First-principles data

formula & space group & system & method & lattice thermal conductivity κL of an individual 100 nm crystallite along the a axis [W/m·K] & single-grain lattice thermal conductivity κl (b axis, 100 nm grain) [W/m·K] & intragrain lattice thermal conductivity along c for a grain size of 100 nm [W/m·K] \\
\hline
PbCa2 & Pnma, no. 62 & for T = 600 K & r2SCAN & 0.51 & 0.66 & 0.53 \\
BiAl2SbO8 & Cmmm & at 300 K & r2SCAN & 14 & 10 & 16 \\
MgBiIO6 & P312, no. 149 & for T = 600 K & r2SCAN & 2.2 & 2.2 & 2.1 \\
DyK3Si2O7 & P63/mcm, no. 193 & for T = 300 K & r2SCAN & 1.1 & 1.1 & 1.2 \\
Lu2O3 & R-3c & at 600 K & r2SCAN & 4.3 & 4.3 & 3.9 \\
ErCsSiS4 & P212121, no. 19 & for T = 300 K & r²SCAN+rVV10 & 0.85 & 1.3 & 0.39 \\
ErLiO2 & P21/c, no. 14 & for T = 600 K & r2SCAN & 2.4 & 2.5 & 2.2 \\
MnGe2O6 & P42/mnm, no. 136 & for T = 600 K & r²SCAN+U & 10 & 10 & 13 \\
Zr2Pt2AlBi & I-42d & at 300 K & r2SCAN & 4.7 & 4.7 & 4.0 \\
Zn2SiTe4 & I-42m & at 300 K & r²SCAN+rVV10 & 2.4 & 2.4 & 3.6 \\
TiCoTeO6 & P-31c, no. 163 & for T = 300 K & r²SCAN+U & 4.9 & 4.9 & 3.9 \\
VCuK2S4 & Fddd, no. 70 & for T = 300 K & r²SCAN+rVV10 & 1.9 & 0.66 & 0.51 \\